Crystal  System  Functional  ΔZPE‡ (transition state minus adsorbed state) [eV]  ZPE correction to the transition state energy, referenced to the separated reactants [eV]  Zero-point vibrational contribution to ΔE<sub>ads</sub> in the pre-reaction state [eV]  ΔZPE of reaction (separated reactants → separated products) [eV]
Si(100)-(2×1), with one NH2 and one H on each dimer, and every NH2 on the same side of the row  reaction N-H* + HfCl4 → N-HfCl3* + HCl (first ligand exchange), 1.18 nm² cell  r2SCAN+rVV10  -0.07  0.04  0.11  -0.15